[r²SCAN] Mg5Pd4Pt in P4/mmm: width of hyperbolic range = 0.00 eV, mean interband ε2 from 800 to 2500 nm = 16
[r²SCAN] ThNi in Pnma: magnetic moment = 0.06 μB/atom
[r2SCAN+U] α-MnMoO4-type VCrO4: electron effective mass = 8.40 m_e
[r²SCAN] Pd12CoCr3 in P4/mmm: states at the Fermi level = 1.35 per eV per atom